Calculated properties

amorphous InGaZnO4 (cooled at 270 K/ps), O atom (bonded to 1 In, 1 Ga and 1 Zn; 2.80 Å from the defect) at interstitial H (charge -1; as H on metal; nearest metals Ga at 1.7 Å, Zn at 1.8 Å, Zn at 2.6 Å, In at 3.0 Å and Ga at 3.1 Å) by HSE06 on r2SCAN geometries (remark: such values missed their lab check; a learned potential made the glass; usually not the lowest form at this charge) => ¹⁷O quadrupolar coupling constant C_Q -3.53 MHz